Simulation summary

crystal, system, method, Co-Si distance (new bond in the first product) [Å], Co-Si Mayer bond order (new bond in the first product), Hirshfeld charge on the Co in the first product [e], H-Cl distance (new bond in the second product) [Å], H-Cl Mayer bond order (new bond in the second product)
gas-phase silylation Co(tmeda)Cl2 + SiH2Cl2 → Co(SiHCl2)(tmeda)Cl + HCl, tmeda: tetramethylethylenediamine, ωB97X-D3(BJ), 2.39, 0.88, 0.18, 1.28, 0.99